compound  space group  system  theory  remark  result
GaBiO4  Cmmm, #65  substitutional S impurity at the O site (S_O) (next to 1 Bi and 2 Ga), 1/16 substitution  r2SCAN  -  lattice parameter a 6.763 Å; lattice parameter b 6.665 Å; lattice constant c 3.304 Å; change in average atomic volume 4.937 %
Ti3GeN2  P63/mmc  S substituting for N, 1 in 16  HSE06  -  substitution energy 2.68 eV
Tl2Cu2HfS4 (010)  C2/m, #12  3.7-Å-thick slab  PBEsol  -  electron affinity χ 4.35 eV
NbS (niobium monosulfide)  P3m1, #156  substitutional B impurity at the S site (B_S), 1/18 substitution  PBEsol  -  electronic DOS in a window of about ±0.4 eV centered on the Fermi energy 0.536 states/eV per atom
Ga5AlN3As3  P31m, #157  -  PET-MAD-S 1.6 (machine-learned potential)  without LO-TO splitting  highest optical phonon frequency at Γ 576 cm⁻¹
Tl2ReBr6  C2/m, #12  substitutional Se impurity at the Br site (Se_Br) (site 1 of 2), 1/24 substitution  DD-r2SCANH  not the ground state  calculated gap between the highest occupied and lowest unoccupied levels 1.602 eV; total spin moment per cell 9 μ_B; largest local magnetic moment (spin contribution) 2.653 μ_B
Mg5Pt3 (101)  I4/mcm, #140  9.4-Å-thick slab  r2SCAN+SOC  -  WF 3.68 eV
Sc2NiIn8  P4/mmm, #123  neutral interstitial B atom (B_i), supercell size: 33 atoms  r2SCAN  -  electronic DOS in a window of about ±0.4 eV centered on the Fermi energy 0.379 states/eV per atom